{"compound": "[Pb(SO₄)(H₂O)₃] = [Pb(SO₄)(OH)(H₂O)]⁻ + H₂O + H⁺ in water", "system": "ligand, in any protonation state: sulfate", "method": "r²SCAN-D4/SMD//B3LYP-D4 with no outer waters and a literature proton hydration energy", "remark": "the same calculation in ωB97M-V/SMD missed its lab check; the method's mean absolute error on like measurements is 4.0 log units", "dissociation constant (pKa, 25 °C)": 8.9}
{"compound": "formation of neutral [ScF₂(OH)(H₂O)₃] and H⁺ from the [ScF₂(H₂O)₄]⁺ cation in water", "method": "r²SCAN-D4/SMD//B3LYP-D4 with 12 explicit outer waters", "remark": "the same calculation in ωB97M-V/SMD missed its lab check; the method's mean absolute error on like measurements is 2.6 log units", "dissociation constant (pKa, 25 °C)": 8.9}
{"compound": "[Au(SO₄)(H₂O)]⁻ = [Au(SO₄)(OH)]²⁻ + H⁺ (aqueous)", "system": "ligand, in any protonation state: sulfate", "method": "ωB97M-V/SMD//B3LYP-D4 with no outer waters and a literature proton hydration energy", "remark": "this method missed its lab check; the method's mean absolute error on like measurements is 4.1 log units", "dissociation constant (pKa, 25 °C)": 4.1, "ΔrG° at 25 °C [kJ mol⁻¹]": 23.5}
{"compound": "loss of H⁺ from the neutral complex [GaF₃(H₂O)₃] to give [GaF₃(OH)(H₂O)₂]⁻ in water", "method": "r²SCAN-D4/SMD//B3LYP-D4 with 12 explicit outer waters", "remark": "the same calculation in ωB97M-V/SMD missed its lab check; the method's mean absolute error on like measurements is 2.6 log units", "dissociation constant (pKa, 25 °C)": 5.5}
{"compound": "aqueous equilibrium [Pb(C3H2O4)(H2O)3] + 2 H2O ⇌ [Pb(C3H2O4)(OH)(H2O)4]⁻ + H⁺", "system": "ligand, in any protonation state: malonate", "method": "PBE0-D3(BJ)/SMD//B3LYP-D4 with 12 explicit outer waters", "remark": "the same calculation in ωB97M-V/SMD missed its lab check; the method's mean absolute error on like measurements is 2.2 log units", "dissociation constant (pKa, 25 °C)": 10.2}
{"compound": "the aqueous equilibrium [Ni(C10H13N2O8)]⁻ + H2O ⇌ [Ni(C10H12N2O8)(H2O)]²⁻ + H⁺", "system": "ligand, in any protonation state: ethylenediaminetetraacetate", "method": "ωB97M-V/SMD//B3LYP-D4 with no outer waters and a literature proton hydration energy", "remark": "this method missed its lab check; the method's mean absolute error on like measurements is 4.1 log units; a species may have a lower form", "dissociation constant (pKa, 25 °C)": 3.6, "ΔrG° at 25 °C [kJ mol⁻¹]": 20.5}
{"compound": "ionization equilibrium [Hg(C₃H₃O₄)(H₂O)₄]⁺ ⇌ H⁺ + [Hg(C₃H₃O₄)(OH)(H₂O)₂] + H₂O in aqueous media", "system": "ligand, in any protonation state: malonate", "method": "ωB97M-V/C-PCM//B3LYP-D4 with no outer waters and a literature proton hydration energy", "remark": "the same calculation in ωB97M-V/SMD missed its lab check", "dissociation constant (pKa, 25 °C)": -3.8}
{"compound": "aqueous dissociation step [Ag(C₃H₂O₄)(H₂O)₂]⁻ = [Ag(C₃H₂O₄)(OH)]²⁻ + H₂O + H⁺", "system": "ligand, in any protonation state: malonate", "method": "ωB97M-V/SMD//B3LYP-D4 with no outer waters and a literature proton hydration energy", "remark": "this method missed its lab check; the method's mean absolute error on like measurements is 4.1 log units", "dissociation constant (pKa, 25 °C)": 11.3, "ΔrG° at 25 °C [kJ mol⁻¹]": 64.3}
{"compound": "ionization equilibrium [La(SO₄)(H₂O)₈]⁺ ⇌ H⁺ + [La(SO₄)(OH)(H₂O)₆] + H₂O in aqueous media", "system": "ligand, in any protonation state: sulfate", "method": "ωB97M-V/SMD//B3LYP-D4 with no outer waters and a literature proton hydration energy", "remark": "this method missed its lab check; the method's mean absolute error on like measurements is 4.1 log units", "dissociation constant (pKa, 25 °C)": 11.1, "ΔrG° at 25 °C [kJ mol⁻¹]": 63.2}
{"compound": "the aqueous equilibrium [Ag(C2O4)(H2O)2]⁻ ⇌ [Ag(C2O4)(OH)]²⁻ + H2O + H⁺", "system": "ligand, in any protonation state: oxalate", "method": "PBE0-D3(BJ)/SMD//B3LYP-D4 with 12 explicit outer waters", "remark": "the same calculation in ωB97M-V/SMD missed its lab check; the method's mean absolute error on like measurements is 2.2 log units", "dissociation constant (pKa, 25 °C)": 8.0}
{"compound": "formation of neutral [Mn(H₃SiO₄)(OH)(H₂O)₄] and H⁺ from the [Mn(H₃SiO₄)(H₂O)₅]⁺ cation in water", "system": "ligand, in any protonation state: silicate", "method": "r²SCAN-D4/SMD//B3LYP-D4 with no outer waters and a literature proton hydration energy", "remark": "the same calculation in ωB97M-V/SMD missed its lab check; the method's mean absolute error on like measurements is 4.0 log units", "dissociation constant (pKa, 25 °C)": 10.4}
{"compound": "[TeF(OH)₃(H₂O)] = [TeOF(OH)₂]⁻ + H₂O + H⁺ in water", "method": "r²SCAN-D4/SMD//B3LYP-D4 with 12 explicit outer waters", "remark": "the same calculation in ωB97M-V/SMD missed its lab check; the method's mean absolute error on like measurements is 2.6 log units; a species may have a lower form", "dissociation constant (pKa, 25 °C)": 2.3}
{"compound": "acid dissociation [Y(HSO₄)(H₂O)₈]²⁺ ⇌ [Y(SO₄)(H₂O)₇]⁺ + H₂O + H⁺ in water", "system": "ligand, in any protonation state: sulfate", "method": "r²SCAN-D4/SMD//B3LYP-D4 with no outer waters and a literature proton hydration energy", "remark": "the same calculation in ωB97M-V/SMD missed its lab check; the method's mean absolute error on like measurements is 4.0 log units", "dissociation constant (pKa, 25 °C)": -5.8}
{"compound": "deprotonation of [Pt(C₃H₄N₂)(H₂O)₃]²⁺ in water to give [Pt(C₃H₄N₂)(OH)(H₂O)₂]⁺ and H⁺", "system": "ligand, in any protonation state: pyrazole", "method": "PBE0-D3(BJ)/SMD//B3LYP-D4 with no outer waters and a literature proton hydration energy", "remark": "the same calculation in ωB97M-V/SMD missed its lab check; the method's mean absolute error on like measurements is 4.1 log units", "dissociation constant (pKa, 25 °C)": -1.0}
{"compound": "the aqueous equilibrium [Bi(C2H5O7P2)(H2O)4] + H2O ⇌ [Bi(C2H5O7P2)(OH)(H2O)4]⁻ + H⁺", "system": "ligand, in any protonation state: 1-hydroxyethane-1,1-diphosphonate", "method": "r²SCAN-D4/SMD//B3LYP-D4 with 12 explicit outer waters", "remark": "the same calculation in ωB97M-V/SMD missed its lab check; the method's mean absolute error on like measurements is 2.6 log units", "dissociation constant (pKa, 25 °C)": 4.5}
{"compound": "Y(C₂H₅O₇P₂)(H₂O)₆(aq) = Y(C₂H₄O₇P₂)(H₂O)₄⁻ + 2 H₂O + H⁺", "system": "ligand, in any protonation state: 1-hydroxyethane-1,1-diphosphonate", "method": "r²SCAN-D4/SMD//B3LYP-D4 with no outer waters and a literature proton hydration energy", "remark": "the same calculation in ωB97M-V/SMD missed its lab check; the method's mean absolute error on like measurements is 4.0 log units", "dissociation constant (pKa, 25 °C)": 7.8}
{"compound": "aqueous reaction of [Ta(C₄H₃O₆)(OH)₃]⁻ with H₂O to give [Ta(C₄H₃O₆)(OH)₄]²⁻ and H⁺", "system": "ligand, in any protonation state: L-tartrate", "method": "LC-ωPBE-D3(BJ)/SMD//B3LYP-D4 with no outer waters and a literature proton hydration energy", "remark": "the same calculation in ωB97M-V/SMD missed its lab check; the method's mean absolute error on like measurements is 4.1 log units", "dissociation constant (pKa, 25 °C)": 11.2}
{"compound": "formation of neutral [Au(C₂O₄)(OH)(H₂O)] and H⁺ from the [Au(C₂O₄)(H₂O)₂]⁺ cation in water", "system": "ligand, in any protonation state: oxalate", "method": "PBE0-D3(BJ)/SMD//B3LYP-D4 with 12 explicit outer waters", "remark": "the same calculation in ωB97M-V/SMD missed its lab check; the method's mean absolute error on like measurements is 2.2 log units", "dissociation constant (pKa, 25 °C)": -1.7}
{"compound": "[Ta(C₆H₅O₇)(OH)₃]⁻ = [TaO(C₆H₅O₇)(OH)₂]²⁻ + H⁺ (aqueous)", "system": "ligand, in any protonation state: citrate", "method": "r²SCAN-D4/SMD//B3LYP-D4 with 12 explicit outer waters", "remark": "the same calculation in ωB97M-V/SMD missed its lab check; the method's mean absolute error on like measurements is 2.6 log units", "dissociation constant (pKa, 25 °C)": 5.8}
{"compound": "the aqueous equilibrium [Fe(C2H7O7P2)(H2O)5]⁺ ⇌ [Fe(C2H6O7P2)(H2O)4] + H2O + H⁺", "system": "ligand, in any protonation state: 1-hydroxyethane-1,1-diphosphonate", "method": "PBE0-D3(BJ)/SMD//B3LYP-D4 with no outer waters and a literature proton hydration energy", "remark": "the same calculation in ωB97M-V/SMD missed its lab check; the method's mean absolute error on like measurements is 4.1 log units", "dissociation constant (pKa, 25 °C)": -1.3}
{"compound": "formation of neutral [Cd(CH₂N₅)(OH)(H₂O)₄] and H⁺ from the [Cd(CH₂N₅)(H₂O)₅]⁺ cation in water", "system": "ligand, in any protonation state: 5-aminotetrazolate", "method": "ωB97M-V/SMD//B3LYP-D4 with no outer waters and a literature proton hydration energy", "remark": "this method missed its lab check; the method's mean absolute error on like measurements is 4.1 log units", "dissociation constant (pKa, 25 °C)": 8.8, "ΔrG° at 25 °C [kJ mol⁻¹]": 50.2}
{"compound": "the aqueous equilibrium [Sc(C2H5NO2)(OH)(H2O)4]²⁺ ⇌ [Sc(C2H4NO2)(OH)(H2O)4]⁺ + H⁺", "system": "ligand, in any protonation state: glycinate", "method": "LC-ωPBE-D3(BJ)/SMD//B3LYP-D4 with no outer waters and a literature proton hydration energy", "remark": "the same calculation in ωB97M-V/SMD missed its lab check; the method's mean absolute error on like measurements is 4.1 log units", "dissociation constant (pKa, 25 °C)": 4.7}
{"compound": "[Ta(HPO₄)(OH)₄(H₂O)]⁻ = [TaO(HPO₄)(OH)₃(H₂O)]²⁻ + H⁺ (aqueous)", "system": "ligand, in any protonation state: phosphate", "method": "PBE0-D3(BJ)/SMD//B3LYP-D4 with 12 explicit outer waters", "remark": "the same calculation in ωB97M-V/SMD missed its lab check; the method's mean absolute error on like measurements is 2.2 log units", "dissociation constant (pKa, 25 °C)": 2.8}
{"compound": "loss of H⁺ from the neutral complex [TaF₂(OH)₃(H₂O)] to give [TaOF₂(OH)₂(H₂O)]⁻ in water", "method": "DLPNO-CCSD(T)/CBS//B3LYP-D4 plus ωB97M-V/SMD solvation with no outer waters and a literature proton hydration energy", "remark": "the same calculation in ωB97M-V/SMD missed its lab check; the method's mean absolute error on like measurements is 4.4 log units", "dissociation constant (pKa, 25 °C)": 0.5}
{"compound": "ionization equilibrium [VO₂(C₄H₆O₆)(H₂O)₃]⁺ ⇌ H⁺ + [VO(C₄H₄O₆)(OH)(H₂O)₂] + H₂O in aqueous media", "system": "ligand, in any protonation state: L-tartrate", "method": "ωB97M-V/SMD//B3LYP-D4 with 12 explicit outer waters", "remark": "this method missed its lab check; the method's mean absolute error on like measurements is 1.6 log units", "dissociation constant (pKa, 25 °C)": -3.6, "ΔrG° at 25 °C [kJ mol⁻¹]": -20.6}
{"compound": "acid dissociation [Ti(C₆H₇O₇)(OH)(H₂O)₃]²⁺ ⇌ [Ti(C₆H₆O₇)(OH)(H₂O)₂]⁺ + H₂O + H⁺ in water", "system": "ligand, in any protonation state: citrate", "method": "PBE0-D3(BJ)/SMD//B3LYP-D4 with no outer waters and a literature proton hydration energy", "remark": "the same calculation in ωB97M-V/SMD missed its lab check; the method's mean absolute error on like measurements is 4.1 log units", "dissociation constant (pKa, 25 °C)": -8.2}
{"compound": "loss of H⁺ from the neutral complex [B(C₆H₅O₂)(OH)₂] to give [B(C₆H₄O₂)(OH)₂]⁻ in water", "system": "ligand, in any protonation state: catecholate", "method": "ωB97M-V/SMD//B3LYP-D4 with 12 explicit outer waters plus a DLPNO-CCSD(T) correction found without them", "remark": "the same calculation in ωB97M-V/SMD missed its lab check; the method's mean absolute error on like measurements is 1.9 log units", "dissociation constant (pKa, 25 °C)": 1.5}
{"compound": "the aqueous equilibrium [Sc(C6H5O7)(H2O)4] ⇌ [Sc(C6H5O7)(OH)(H2O)3]⁻ + H⁺", "system": "ligand, in any protonation state: citrate", "method": "r²SCAN-D4/SMD//B3LYP-D4 with 12 explicit outer waters", "remark": "the same calculation in ωB97M-V/SMD missed its lab check; the method's mean absolute error on like measurements is 2.6 log units", "dissociation constant (pKa, 25 °C)": 6.8}
{"compound": "loss of H⁺ from the neutral complex [Mn(C₂H₆O₇P₂)(H₂O)₄] to give [Mn(C₂H₅O₇P₂)(H₂O)₄]⁻ in water", "system": "ligand, in any protonation state: 1-hydroxyethane-1,1-diphosphonate", "method": "r²SCAN-D4/SMD//B3LYP-D4 with no outer waters and a literature proton hydration energy", "remark": "the same calculation in ωB97M-V/SMD missed its lab check; the method's mean absolute error on like measurements is 4.0 log units", "dissociation constant (pKa, 25 °C)": 7.4}
{"compound": "aqueous-phase dissociation according to [Ce(C₂H₃O₂)₂(H₂O)₆]⁺ ⇄ H⁺ + [Ce(C₂H₃O₂)₂(OH)(H₂O)₃] + 2 H₂O", "system": "ligand, in any protonation state: acetate", "method": "ωB97M-V/C-PCM//B3LYP-D4 with no outer waters and a literature proton hydration energy", "remark": "the same calculation in ωB97M-V/SMD missed its lab check", "dissociation constant (pKa, 25 °C)": 8.4}
{"compound": "the aqueous equilibrium [Cd(C2H4NO2)(H2O)4]⁺ + H2O ⇌ [Cd(C2H4NO2)(OH)(H2O)4] + H⁺", "system": "ligand, in any protonation state: glycinate", "method": "ωB97M-V/SMD//B3LYP-D4 with no outer waters and a literature proton hydration energy", "remark": "this method missed its lab check; the method's mean absolute error on like measurements is 4.1 log units", "dissociation constant (pKa, 25 °C)": 14.8, "ΔrG° at 25 °C [kJ mol⁻¹]": 84.2}
{"compound": "the aqueous equilibrium [Ti(C2O4)2(H2O)3] ⇌ [Ti(C2O4)2(OH)(H2O)]⁻ + H2O + H⁺", "system": "ligand, in any protonation state: oxalate", "method": "r²SCAN-D4/SMD//B3LYP-D4 with no outer waters and a literature proton hydration energy", "remark": "the same calculation in ωB97M-V/SMD missed its lab check; the method's mean absolute error on like measurements is 4.0 log units", "dissociation constant (pKa, 25 °C)": -9.1}